First-principles data

At the PBEsol level, a neutral Cu interstitial in SnGeSi (P3m1) (24-atom cell) shows a DOS near E_F (about ±0.4 eV) of 0.142 states/eV per atom.